Compound  Space group  System  Functional  Result
Mn₆InGaN₂  No. 123  under biaxial strain of -1.5% in the (001) plane  MACE-MPA-0 (machine-learned potential)  elastic strain energy 3.977 meV/atom; average in-plane stress (tensile positive) -3.702 GPa
ordered Ge₀.₅Si₀.₅O₂  No. 173  -  DFT-PBE  effective mass of electrons 0.54 m_e